{"formula": "WZrHf2N4", "sg": "P3m1, No. 156", "case": "at 5 GPa", "xc": "RPBE", "near-Fermi-level density of states (DOS, window half-width ≈ 0.2 eV) [states/eV per atom]": 0.378}
{"formula": "HgSe", "sg": "Cmcm, No. 63", "xc": "r2SCAN+rVV10", "near-Fermi-level density of states (DOS, window half-width ≈ 0.2 eV) [states/eV per atom]": 0.432, "mean magnitude of the group velocity on the Fermi surface [10⁵ m/s]": 5.746}
{"formula": "AgNbZrLi", "sg": "Pmm2, No. 25", "case": "+2% biaxial strain in the (100) plane", "xc": "DFT-r2SCAN", "near-Fermi-level density of states (DOS, window half-width ≈ 0.2 eV) [states/eV per atom]": 0.897, "average in-plane stress (σ_xx + σ_yy)/2 (tensile > 0) [GPa]": 2.557}
{"formula": "TiS2", "sg": "P63mc, No. 186", "xc": "DFT (LDA)", "near-Fermi-level density of states (DOS, window half-width ≈ 0.2 eV) [states/eV per atom]": 0.232}
{"formula": "TiWO4", "sg": "Cmmm, No. 65", "case": "+2% uniaxial strain along [001]", "xc": "DFT-PBE", "near-Fermi-level density of states (DOS, window half-width ≈ 0.2 eV) [states/eV per atom]": 0.666, "longitudinal stress in uniaxial tension (+) or compression (−) [GPa]": 4.791}
{"formula": "MoTiC2", "sg": "R-3m", "xc": "LAK", "near-Fermi-level density of states (DOS, window half-width ≈ 0.2 eV) [states/eV per atom]": 0.323, "mean magnitude of the group velocity on the Fermi surface [10⁵ m/s]": 5.336}
{"formula": "L21 AlRu2Nb", "xc": "rSCAN", "near-Fermi-level density of states (DOS, window half-width ≈ 0.2 eV) [states/eV per atom]": 0.045}
{"formula": "VWS3Te", "sg": "P3m1, No. 156", "xc": "PBE+D3(BJ)", "near-Fermi-level density of states (DOS, window half-width ≈ 0.2 eV) [states/eV per atom]": 0.416, "spin polarization near the Fermi level [%]": -47.78, "largest local magnetic moment (spin contribution) [μ_B]": 0.617}
{"formula": "Sn5GePb4", "sg": "Imm2", "xc": "DFT-r2SCAN", "near-Fermi-level density of states (DOS, window half-width ≈ 0.2 eV) [states/eV per atom]": 0.114}
{"formula": "B2 PtMn", "sg": "Pm-3m, No. 221", "xc": "WC", "remark": "not the ground state; doubtful", "near-Fermi-level density of states (DOS, window half-width ≈ 0.2 eV) [states/eV per atom]": 0.738, "mean magnitude of the group velocity on the Fermi surface [10⁵ m/s]": 4.075, "spin polarization near the Fermi level [%]": -51.59}
{"formula": "ThCr2Si2-type Co2BaAs2", "sg": "I4/mmm, No. 139", "xc": "DFT-PBE", "near-Fermi-level density of states (DOS, window half-width ≈ 0.2 eV) [states/eV per atom]": 0.734, "spin polarization near the Fermi level [%]": 29.26, "largest local magnetic moment (spin contribution) [μ_B]": 0.488}
{"formula": "HfZr3N4", "sg": "C2/m", "case": "-3% uniaxial strain along [100], other dimensions held", "xc": "DFT-r2SCAN", "near-Fermi-level density of states (DOS, window half-width ≈ 0.2 eV) [states/eV per atom]": 0.298, "E_strained − E_unstrained [meV/atom]": 16.05, "longitudinal stress in uniaxial tension (+) or compression (−) [GPa]": -14.45}
{"formula": "MnCuTe2", "sg": "P-3m1", "case": "+4.5% shear strain between [11-20] and [0001]", "xc": "DFT-PBEsol", "near-Fermi-level density of states (DOS, window half-width ≈ 0.2 eV) [states/eV per atom]": 0.495, "mean magnitude of the group velocity on the Fermi surface [10⁵ m/s]": 4.710, "spin polarization near the Fermi level [%]": 18.21, "largest local magnetic moment (spin contribution) [μ_B]": 3.719}
{"formula": "rock-salt TaC", "sg": "Fm-3m", "case": "+1.5% biaxial strain in the (110) plane", "xc": "DFT-PBEsol", "near-Fermi-level density of states (DOS, window half-width ≈ 0.2 eV) [states/eV per atom]": 0.317, "mean magnitude of the group velocity on the Fermi surface [10⁵ m/s]": 9.395, "average in-plane stress (σ_xx + σ_yy)/2 (tensile > 0) [GPa]": 9.535}
{"formula": "Ti2CN", "sg": "R-3m, No. 166", "xc": "DFT (LDA)", "near-Fermi-level density of states (DOS, window half-width ≈ 0.2 eV) [states/eV per atom]": 0.339, "mean magnitude of the group velocity on the Fermi surface [10⁵ m/s]": 5.857}
{"formula": "A15 V3Sb", "xc": "DFT (LDA)", "near-Fermi-level density of states (DOS, window half-width ≈ 0.2 eV) [states/eV per atom]": 0.693}
{"formula": "PdPt2Co3", "sg": "P4/mmm, No. 123", "case": "+1.6% uniaxial strain along [110], other dimensions held", "xc": "DFT-PBEsol", "near-Fermi-level density of states (DOS, window half-width ≈ 0.2 eV) [states/eV per atom]": 1.186, "spin polarization near the Fermi level [%]": -69.70, "largest local magnetic moment (spin contribution) [μ_B]": 1.867, "longitudinal stress in uniaxial tension (+) or compression (−) [GPa]": 5.406}
{"formula": "Nb2C", "sg": "P-3m1", "case": "-1% biaxial strain in the (0001) plane", "xc": "DFT-r2SCAN", "near-Fermi-level density of states (DOS, window half-width ≈ 0.2 eV) [states/eV per atom]": 0.319, "E_strained − E_unstrained [meV/atom]": 4.585, "average in-plane stress (σ_xx + σ_yy)/2 (tensile > 0) [GPa]": -5.260}
{"formula": "Cu3Co", "sg": "Cmmm, No. 65", "xc": "DFT-PBEsol", "near-Fermi-level density of states (DOS, window half-width ≈ 0.2 eV) [states/eV per atom]": 0.713, "mean magnitude of the group velocity on the Fermi surface [10⁵ m/s]": 3.901, "spin polarization near the Fermi level [%]": -51.29, "largest local magnetic moment (spin contribution) [μ_B]": 1.508}
{"formula": "TiNbRuAl", "sg": "F-43m", "case": "at 7.5 GPa", "xc": "rev-vdW-DF2", "near-Fermi-level density of states (DOS, window half-width ≈ 0.2 eV) [states/eV per atom]": 1.228, "mean magnitude of the group velocity on the Fermi surface [10⁵ m/s]": 2.598}
{"formula": "SrCaRu2O6", "sg": "Amm2", "xc": "AM05", "near-Fermi-level density of states (DOS, window half-width ≈ 0.2 eV) [states/eV per atom]": 0.675, "largest local magnetic moment (spin contribution) [μ_B]": 0.000}
{"formula": "cubic NbSrO3", "xc": "PW91", "near-Fermi-level density of states (DOS, window half-width ≈ 0.2 eV) [states/eV per atom]": 0.238}
{"formula": "VMnAs", "sg": "P4/nmm", "case": "+2.25% biaxial strain in the (100) plane", "xc": "DFT-PBE", "remark": "doubtful: the cells may differ in a second way, such as a distortion that only some of them made, so their differences needn't come from the stated change", "near-Fermi-level density of states (DOS, window half-width ≈ 0.2 eV) [states/eV per atom]": 1.057, "spin polarization near the Fermi level [%]": -0.66, "largest local magnetic moment (spin contribution) [μ_B]": 2.551}
{"formula": "SnNbBa2O6", "sg": "P4/mmm, No. 123", "case": "+1.6% biaxial strain in the (110) plane", "xc": "DFT-PBE", "remark": "doubtful", "near-Fermi-level density of states (DOS, window half-width ≈ 0.2 eV) [states/eV per atom]": 0.112}